Computed values

| crystal | symmetry | case | functional | remark | result |
|---|---|---|---|---|---|
| Ru | Fm-3m | under a constant hydrostatic tension of 2 GPa, in tension along [100], other stresses relaxed, stress and strain counted from the hydrostatic state | r²SCAN | - | minimum phonon frequency over q-points commensurate with a small supercell at a tensile strain of 5% (excluding acoustic modes at Γ, imaginary given as negative) 2.23 THz |
| e⁻ + GaH2(hmds) → GaH2⁻ + hmds (gas-phase DEA) | - | hmds: bis(trimethylsilyl)amido | r²SCAN-D4//ωB97X-D3(BJ) | not checked against measurements | minimum energy thermochemically required for the reaction at 0 K 2.76 eV |
| Gd/F co-substituted polar orthorhombic HfO2, Gd at 12.5% of the cation sublattice and F at 6.25% of the anion sublattice | - | stress-free, one quasi-random Hf28Gd4O60F4 cell, uniform polarization reversal with the polar and spacer layers swapping roles | r²SCAN | not checked against measurements; another path to the same state is lower | polarisation switching barrier 89.6 meV per formula unit |
| non-crystalline In–Ga–Zn oxide with [In]:[Ga]:[Zn] = 5:1:3 | - | H atom (of a hydroxyl; nearest O at 0.990 and 1.67 Å; its O has Ga at 1.87 Å (which has 4 O), In at 2.18 Å (5 O)) at interstitial H (charge +1; as a hydroxyl; nearest metals In at 2.5 Å, Ga at 2.5 Å, Zn at 2.9 Å, In at 2.9 Å and In at 3.1 Å) | r²SCAN | such values missed their lab check, which had only other elements; a learned potential made the glass; includes a lasting rearrangement of the glass | ²H quadrupolar coupling constant (C_Q) 0.220 MHz; EFG asymmetry parameter η 0.04 |
| clean Pd(111) surface | - | Ti atom (in C6H18N3Ti; bonded to 3 N, and to 3 Pd of the surface) of the adsorbed product of the step Ti(NMe2)4 → Ti(NMe2)3* + NMe2*, coverage 0.95 per nm² | r²SCAN+rVV10 | the product may have lower forms | d_min(Ti–N) 1.91 Å; length of the longest titanium–nitrogen bond 2.01 Å; shortest Ti(adsorbate)–Pd(surface) bond length 2.43 Å; longest Ti–Pd bond length to the surface 2.66 Å; height relative to the topmost heavy atom of the surface before adsorption 2.1 Å |
| clean Ir(111) surface | - | band of the symmetric C-H stretch of CH3 bonded to Ir (one mode per cell) at the reacting site before the step Me* → CH2* + H* (earlier: Me is adsorbed alone), 1.0 nm² cell | PBEsol | not checked against measurements | IR band intensity per simulation cell (electric field along the surface normal) 1.9 km/mol |
| S diffusion along the Σ9 (114)[1-10] symmetric tilt grain boundary in bcc Mo | - | - | RPBE | the same calculation in r2SCAN missed its lab check | energy penalty for substitutional occupancy by S relative to its most stable state there 0.39 eV; energy of the S–vacancy complex on Mo sites above the most stable S configuration there 1.76 eV; excess energy of interstitial or interstitialcy S over the most favorable S state there 0.00 eV |
| V_O–H pair near the orthorhombic Hf0.5Zr0.5O2(100)/amorphous Al2O3 heterointerface | - | 0.0 Å into the amorphous Al2O3 from interface 1 | HSE06 | one site in one model; a metastable level; the passivant doesn't stay bonded at the defect; its depth differs with its charge; this method missed its lab check | position of the +3/+2 level above the valence-band top of orthorhombic Hf0.5Zr0.5O2 4.65 eV; position of the +2/+1 level above the valence-band top of orthorhombic Hf0.5Zr0.5O2 1.92 eV |
| 2-atom Nb cluster on the clean buckled-dimer Ge(100)-p(2×2) surface | - | lowest form found, unreacted with the surface | PBEsol | the same calculation in r2SCAN+rVV10 missed its lab check; may include a change of the surface itself; rests on an intact structure that is metastable against reacting with the surface | Eb/n relative to isolated adatoms (positive = attractive) -0.16 eV; energy required to detach a single atom from the cluster onto the bare surface as an isolated adatom -0.32 eV; energy per atom above the bulk-metal reference 1.35 eV |
| ZrC (zirconium carbide) | Fm-3m | vacancy-mediated Sn diffusion, on C's site, paired with a vacancy of C | RPBE on r²SCAN geometries | not checked against measurements; activation energies built on it missed their lab check | Em (3D) 2.89 eV; maximum saddle-point energy of the dopant-moving jumps, with the lowest dopant–vacancy pair as zero 2.23 eV |
| non-crystalline In–Ga–Zn oxide with [In]:[Ga]:[Zn] = 4:1:1 | - | O atom (bonded to 2 In and 1 Ga; 3.74 Å from the defect) at an O vacancy (charge 0; the missing O was bonded to 2 In, 1 Ga and 1 Zn; nearest metals Zn at 1.7 Å, Ga at 2.0 Å, In at 2.4 Å, In at 2.6 Å and Ga at 3.2 Å) | r²SCAN | not checked against measurements; a learned potential made the glass; with the core hole its sign may differ | initial-state O 1s binding energy relative to the average for oxygen in the defect-free film -0.42 eV; O 1s binding energy shift without final-state effects, relative to the same atom in the absence of the defect -0.50 eV |
| Si(100)-(2×1), with one H on each dimer atom | - | band of the Si-H stretch of SiH bonded to three Si (the higher in wavenumber of 2 such; one mode per cell) at the reacting site after the step Si-H* + Hf(MeCp)2Me(OMe) → Si-Hf(MeCp)2(OMe)* + CH4, 1.2 nm² cell | PBEsol | not checked against measurements; the product may have lower forms | IR band intensity per simulation cell (electric field along the surface normal) 6.1 km/mol |
| Si vacancy with added 3 H near the interface of pseudomorphic Si0.75Ge0.25 on Si(001) | - | 3.4 Å into the Si from interface 1 | HSE06 | one site in one model; not checked against measurements | energy released on binding 3 free H atoms at constant charge +1 9.13 eV; energy released on binding 3 free H atoms at constant charge -1 8.91 eV; Eb(3 H), free-atom reference, positive if bound, EF at EC(Si0.75Ge0.25) 8.60 eV |
| bare AlN(10-10) surface | - | surface N atom (bonded to 3 Al, and to Si of the adsorbate; 0.1 Å above the adsorbate-free surface's top heavy atom) beside intact adsorbed SiH2I2, coverage 1.08 per nm² | PBEsol ΔSCF on r²SCAN+rVV10 geometries | its lab check passed, but had no case like this; at best metastable, as a reacted form is lower | EB(N 1s) (adsorbate-free surface E_vac = 0, calibrated to one experimental line) 402.31 eV; binding energy offset of the nitrogen 1s photoemission peak from the substrate's own peak 0.96 eV |
| bare Ag(111) surface | - | ordered monolayer of the alkyne C10H18 (R-C≡CH → RCC* + ½ H2, R = octyl), 3.97 molecules per nm², 2 per cell | optB88-vdW on rev-vdW-DF2 geometries | not checked against measurements | ΔE_rxn per molecule (vs uncoated surface + gas, negative if favourable) -0.89 eV |
| β-Si3N4 | P63/m | Ti on Si's site next to a vacancy of N, on the N site with 3 Si neighbours at a mean 1.73 Å, net spin 0 μB at charge +3 and 1 μB at charge +2, in a metastable form at charge +3 | HSE06 | one charge is never the lowest (negative U); such energies were too low in their lab check | Eem for electron capture at q = +3 (vertical, if radiative) 4.33 eV; E_abs for hole photoemission to the valence band from q = +3 (vertical) 1.43 eV |
| individual Cr atom on the (100) surface of Cu | - | - | RPBE | the same calculation in r2SCAN+rVV10 missed its lab check on barriers | adatom migration barrier for hopping in the most favorable direction 0.369 eV |
| C | Fd-3m | Al on C's site next to Al on C's site, charge +1, spin 1/2, about Cs symmetry, nucleus: C with 4 C at 1.53 to 1.54 Å, 2.4 Å from the atom with the most spin, mean of 2 alike | HSE06 | - | carbon-13 contact hyperfine coupling 16.1 MHz; b(¹³C) (where A∥ = a + 2b) 5.17 MHz; integrated spin magnetization in the atom's Voronoi volume 0.035 electrons; s-orbital spin population in the atom's PAW sphere 0.003 electrons; atomic p spin population ρp (PAW sphere) 0.025 electrons |
| InGaZnO4 (indium gallium zinc oxide) | P2/m | complex of a H interstitial defect and a N substitutional on O, with its cations ordered, on the O site with 2 Ga + 2 Zn neighbours at a mean 2.03 Å, net spin 1 μB at charge +1 and 0 μB at charge 0, in a metastable form at charge +1 | DD-r²SCAN | one charge is never the lowest (negative U); the pair isn't bound at some charges; the carrier changes its orbital on the way; from an extrapolated curve; such barriers missed their lab check, and real ones can be far lower | height of the crossing point above the initial-state minimum in the configuration coordinate diagram, hole capture at q = 0 0.01 eV |
| cyclo[CH(O)CHCHCHCH](ads) → CHCHCHCHCHO(ads) on Pt(111) | - | - | r²SCAN+rVV10//rev-vdW-DF2 | the same calculation in rev-vdW-DF2 missed its lab check | ETS − EIS, with the adsorbed reactant as initial state 0.92 eV |
| cubic BN | - | Mg substitutional on B, charge +1, spin 1, about C3v symmetry, nucleus: B with 4 N at 1.53 to 1.57 Å, 1.53 Å from the atom with the most spin, mean of 6 alike | PBEsol on HSE06 geometries | probably depends on the cell's size | ¹¹B isotropic HFCC -3.55 MHz; b(¹¹B) (A∥ = a + 2b) 0.49 MHz; e²qQ/h for ¹¹B -0.31 MHz; integrated spin magnetization in the atom's Voronoi volume 0.003 electrons |
| non-polar orthorhombic (Pbcn) HfO2 with La on 6.25% of the cation sites, compensating vacancies on 1.56% of the O sites and uncompensated vacancies on 3.12% of the O sites | - | stress-free, one quasi-random Hf30La2O61 cell | PBEsol | not checked against measurements; an electronic state is unsure | ΔE vs. Pca2_1 77.3 meV per formula unit |
| non-crystalline In–Ga–Zn oxide with [In]:[Ga]:[Zn] = 2:3:1 | - | H atom (neighbours Ga at 1.69 Å (which has 3 O), In at 1.87 Å (4 O); nearest O at 2.71 and 2.73 Å) at an O vacancy holding two H (charge +2; as one H on metal and a hydroxyl; the missing O was bonded to 2 In and 1 Ga; nearest metals Ga at 1.8 Å, In at 2.1 Å, In at 2.5 Å, Ga at 2.9 Å and Zn at 3.1 Å) | r²SCAN | such values missed their lab check, which had only other elements; a learned potential made the glass | ²H quadrupolar coupling constant (C_Q) 0.084 MHz; EFG asymmetry parameter η 0.08 |
| non-crystalline SiO2 with 4.1 F atoms per square nanometre | - | ligand transfer F* + NbCl5 → Cl* + NbFCl4, which hands Cl to a top Si atom (originally bonded to 3 O and 1 F), 1.45 nm² cell | HSE06-D3(BJ)//r²SCAN+rVV10 | r2SCAN+rVV10 missed its lab check on barriers; one patch of a glass that a learned potential made; the surface is metastable, as it has a lower form | reaction barrier with respect to the adsorbed reactant 1.35 eV; apparent activation barrier relative to the separated reactants 0.58 eV; ETS − E_products(ads) 0.76 eV; max_(i<j) (Ej − Ei) along the reaction path, including desorption 1.35 eV |
| HfCp(NMe2)3 adsorbed on bare wurtzite ZnO(10-10) | - | coverage 0.54 per nm², intact | ωB97M-V//r²SCAN+rVV10 | not checked against measurements; partly dissociated, with a bond stretched by over 18% | adsorption energy (negative if bound) -3.18 eV |
| zinc-blende BAs | - | Mn substitutional on B, net spin 3 μB at charge +1 and 4 μB at charge 0 | HSE06 | may be a broken-symmetry spin state; such energies were too low in their lab check | Eem for electron capture at q = +1 (vertical, if radiative) 1.70 eV; E_abs for hole photoemission to the valence band from q = +1 (vertical) 0.12 eV |
| GaF3 (bulk) | R-3c | etch reaction GaF3(s) + 2 H2(g) → GaH2F(g) + 2 HF(g) | HSE06-D3(BJ)//r²SCAN+rVV10 | only r2SCAN+rVV10 has a lab check's verdict | overall reaction energy per removed atom 3.30 eV |
| SiHCl3 on Ru/Si-terminated RuSi(110) (CsCl type) with 12.3 O/nm² precoverage | - | 0.97 nm² cell | rev-vdW-DF2 | the surface itself rearranges; the layer rearranges into a lower form than its reference; the layer has a lower arrangement that the search missed; the search may have missed a lower arrangement of the layer; may include a further rebuilding of the surface | length of the longest Cl-Si bond within the adsorbed species 2.06 Å; Si–H bond length in the adsorbate 1.47 Å |
| amorphous In-Ga-Zn oxide (In:Ga:Zn = 1:2:1) | - | Ga atom (bonded to 5 O; 3.43 Å from the defect) at interstitial H (charge -1; as H on metal; nearest metals Ga at 1.5 Å, Ga at 2.6 Å, Ga at 2.8 Å, Ga at 3.4 Å and Zn at 3.4 Å) | LAK on r²SCAN geometries | such values missed their lab check; a learned potential made the glass; usually not the lowest form at this charge; includes a lasting rearrangement of the glass | C_Q(⁷¹Ga) 9.6 MHz |
| HfSSe on HfSe2 with the S plane at the interface (S-Hf-Se upward), AbC BcA stacking | - | sites lettered from the bottom, anions in capitals, strained to a common lattice | HSE06 on r²SCAN+rVV10 geometries | not checked against measurements | calculated band gap Eg 1.08 eV |
| aqueous cleavage of the Si-H bond of Si(OH)-H on an edge of a ten-atom cage cut from silicon and capped with H, as on a (100) face (a cluster model of silicon) by water (helped by NH3) | - | 3 further explicit waters, etchant at 1 mol/L, associative path | B3LYP-D4/C-PCM | this method missed its lab check; rough, as its top isn't a saddle | Gibbs free energy rise ΔG (25 °C, between the two barrier-defining points of ωB97M-V) 94.1 kJ/mol |
| SiH2Cl2 adsorbed on the Si-terminated Mo3Si(110) surface pre-covered by 5.9 I nm⁻² | - | 1.35 nm² cell | rev-vdW-DF2 | this method missed its lab check on clean surfaces; an adsorbed state may be short-lived; it binds differently on the clean surface | ΔE_ads relative to the clean surface (positive = weaker adsorption) 1.30 eV |